Simulation summary

Compound, Case, Method, Remark, Contribution of the assigned motion to the band [%]
pristine Si(001)(2×1), "band of the bend of SiH bonded to C and two Si (mixed with the C-Si stretch of SiH2 bonded to C and Si; skeletal bend at C bonded to four Si; the 2nd highest in wavenumber of 3 such; one mode per cell) at the reacting site after the step Si2H6(g) → Si2H5* + H* (at the two atoms of one dimer (bare Si and bare C)), 2.4 nm² cell", r²SCAN+rVV10, the product may have lower forms, 42
a-SiO2 (4.1 OH/nm²), "band of the Si-O stretch of OH bonded to Si (mixed with the motion of the slab's own bonds; bend of OH bonded to Si; one mode per cell) at the reacting site after the step O-H* + SiHCl3 → O-SiHCl2* + HCl, 1.5 nm² cell", r²SCAN+rVV10, "one small patch, and a learned potential made the glass; the product may have lower forms; less sure, as it couples to atoms that were held", 43
"hydroxylated α-Al2O3(0001), with 15.3 bridging OH per nm²", "band of the bend of CH bonded to two C (mixed with the C-C stretch of CH bonded to two C; bend of OH bonded to two Al and Hf; the 2nd highest in wavenumber of 7 such; one mode per cell) at the reacting site after the step O-H* + Hf(MeCp)2Me(OMe) → O-Hf(MeCp)2(OMe)* + CH4, 1.4 nm² cell", r²SCAN+rVV10, the product may have lower forms, 49
hydroxylated monoclinic HfO2(-111) with terminal and bridging OH densities of 2.3 and 2.3 nm⁻² respectively, "band of the rock of CH3 bonded to Si (mixed with the antisymmetric Si-C stretch of CH3 bonded to Si; the 2nd highest in wavenumber of 3 such; 2 modes per cell) at the reacting site after the step O-H* + SiMe3(NMe2) → O-SiMe3* + HNMe2, 1.3 nm² cell", r²SCAN+rVV10, the product may have lower forms, 64
bare (0001) facet of β-phase Si3N4, "band of the twist of CH2 bonded to C and N (mixed with the wag of CH2 bonded to C and N; the higher in wavenumber of 2 such; 3 modes per cell) at the reacting site after the step Hf(NEtMe)4 → Hf(NEtMe)3* + NEtMe*, 1.5 nm² cell", r²SCAN+rVV10, the product may have lower forms, 49
"NH2/H-terminated AlN(10-10) (one NH2 on each surface Al, one H on each surface N)", "band of the rock of NH2 bonded to Al (mixed with the Al-N stretch of NH2 bonded to Al; motion of the slab's own bonds; 7 modes per cell) at the reacting site before the step N-H* + HfCl4 → N-HfCl3* + HCl, 0.9 nm² cell", r²SCAN+rVV10, -, 61